compound; system; method; remark; calculated lattice-strain component of ΔEg upon doping [eV]
Zn-doped GaSb (F-43m, 2.7×10²⁰ cm⁻³, 1.56% of Ga sites substituted); periodic array of neutral dopants, at the undoped r2SCAN+rVV10 lattice; r²SCAN; not checked against measurements; 0.007
Se-doped GaSb (F-43m, 5.5×10²⁰ cm⁻³, 3.12% of Sb sites substituted); periodic array of neutral dopants, at the undoped r2SCAN+rVV10 lattice; r²SCAN; "not checked against measurements; rough, as the carriers share unlike valleys"; 0.000